{"compound": "monoclinic BaCuNpSe4", "space_group": "P2_1/m", "method": "r2SCAN+rVV10", "enthalpy of formation [eV per atom]": -1.46}
{"compound": "orthorhombic YZr2Fe", "space_group": "Immm", "method": "r²SCAN", "enthalpy of formation [eV per atom]": 0.09}
{"compound": "monoclinic Ba2N2S", "space_group": "C2/c", "method": "r2SCAN+rVV10", "enthalpy of formation [eV per atom]": -1.40}
{"compound": "tetragonal Au2F", "space_group": "P4/nmm", "method": "r²SCAN", "enthalpy of formation [eV per atom]": -0.45}
{"compound": "MnAl2I2Br6", "space_group": "C2/m", "method": "r2SCAN+U+rVV10", "enthalpy of formation [eV per atom]": -1.13}
{"compound": "orthorhombic Mg3PdSn", "space_group": "Pmma", "method": "r²SCAN", "enthalpy of formation [eV per atom]": -0.35}
{"compound": "orthorhombic Pr2Ga", "space_group": "Pnma", "method": "r²SCAN", "enthalpy of formation [eV per atom]": -0.46}
{"compound": "tetragonal YbOs2P2", "space_group": "I4/mmm", "method": "r²SCAN", "enthalpy of formation [eV per atom]": -0.81}
{"compound": "PrRh4B4", "space_group": "P42/nmc", "method": "r²SCAN", "enthalpy of formation [eV per atom]": -0.58}
{"compound": "triclinic FrBiCl14", "space_group": "P1", "method": "r2SCAN+rVV10", "enthalpy of formation [eV per atom]": -0.68}
{"compound": "triclinic Ca2TiMoO6", "space_group": "P-1", "method": "r2SCAN+U", "enthalpy of formation [eV per atom]": -3.04}
{"compound": "monoclinic Cu2MgV2O8", "space_group": "P2_1/c", "method": "r2SCAN+U", "enthalpy of formation [eV per atom]": -2.02}